Simulation summary

## Fe2AsS3 in P2_1
r²SCAN results
total magnetic moment per atom: 0.00 μB/atom

## CsInSiF6 in F-43m
HSE06 results
calculated smallest direct band-gap energy Eg,dir: 6.15 eV

## KBaSb in P6_3/mmc
r2SCAN+rVV10 results
atomic volume: 38.2 Å³ per atom

## melilite-type Ca2ZnSi2O7
r2SCAN+U, scaled to measurement results
r2SCAN+U-derived photon energy of Mn(II) emission: 2.42 eV

## TiPt2Au in P4/nmm
r²SCAN results
ρ: 16.83 g/cc
E_compound − E_competing phases: 36 meV atom⁻¹
E_coh: 5.58 eV/atom
electronic density of states at the Fermi level N(EF): 0.48 per eV per atom

## ThNiCuGe2 in I-4m2, (103) face
RPBE results
Ead of H using RPBE: 0.05 eV
E_ads of CH3 (RPBE): 0.96 eV
RPBE-calculated ΔE_ads(H) − ΔE_ads(CH3): -0.90 eV

## RbSnBr3 in Pna21
r2SCAN+rVV10 results
total magnetic moment per atom: 0.00 μB/atom

## SiO2 in the CHA framework with CH2 at 2 bridging sites
PBE-D4 results
bulk modulus K: 40.6 GPa
static dielectric constant (k value): 2.95
BE of H2O: 36.0 kJ/mol